compound  system  theory  remark  result
cubic boron monoarsenide  O in an interstitial position, neutral charge state  r²SCAN + T-matrix  not checked against measurements; rough, as an atom is too loosely held to be harmonic  resonant phonon-scattering frequency 1.5 THz
antipolar orthorhombic (Pbca) HfO2 with Ti on 6.25% of the cation sites  clamped to the polar phase's (111) plane at -3% biaxial strain, in its own lowest orientation, one quasi-random Hf30Ti2O64 cell  r²SCAN+rVV10  not checked against measurements  energy relative to the polar Pca21 film -31.7 meV per formula unit